DFT results

Crystal	Space group	Theory	Result
monoclinic Ca2Ni	C2/m, No. 12	r²SCAN+rVV10	ε_2^inter(0.5 eV) 58; ε_2^inter(0.75 eV) 37; ε_2^inter(1 eV) 28; ε_2^inter(1.25 eV) 22; ε_2^inter(1.5 eV) 17; ε_2^inter(2 eV) 12
SrCaMg2Au4	R-3m	r²SCAN	ε_2^inter(3 eV) 3.9; ε_2^inter(5 eV) 4.3